First-principles data

r²SCAN+rVV10 predicts that the reaction Hf(MeCp)2Me(OMe) → C14H19HfO* + H* (by C-H scission; Hf(MeCp)2Me(OMe) = methoxo(methyl)bis(methylcyclopentadienyl)hafnium) at a full inhibitor layer of bis(dimethylamino)dimethylsilane (bound by SiMe2(NMe2)2 → SiC6H17N2* + ½ H2; 1.9 per nm²), less one molecule per cell, on Ru (0001), bare (lateral cell area: 1.57 nm²) has a reacting C-H distance at the transition state of 1.50 Å, a reacting H-Ru distance at the transition state of 1.66 Å and a reacting C-Ru distance at the transition state of 2.08 Å.
r²SCAN+rVV10 gives the reaction Hf(OtBu)4 → C16H35HfO4* + H* (by C-H scission; Hf(OtBu)4 = tetrakis(tert-butoxo)hafnium) at a full inhibitor layer of bis(dimethylamino)dimethylsilane (bound by SiMe2(NMe2)2 → SiC4H12N* + C2H6N*; 1.3 per nm²) on W (110), bare (lateral cell area: 1.48 nm²) (remark: the inhibitors move aside, over an unknown barrier) a reacting C-H distance at the transition state of 1.56 Å, a reacting H-W distance at the transition state of 2.20 Å and a reacting C-W distance at the transition state of 3.59 Å.